DFT results

r2SCAN gives the Cu Σ11(113) GB with O segregated to interstitial site 1 in a 3× supercell an E$_{seg}$ per defect of -0.732 eV, a grain boundary energy (GBE) of -0.0123 J/m^2, a grain boundary expansion of 0.331 Å and a specific grain boundary resistance of 0.371 fΩ m².
r2SCAN (on a learned potential's structure, mesh ang: 32) predicts that a Σ11(332) grain boundary in molybdenum with host atoms replaced by oxygen at the most spacious site and by sulfur at the most crowded site has an E$_{seg}$ per defect of -1.65 eV.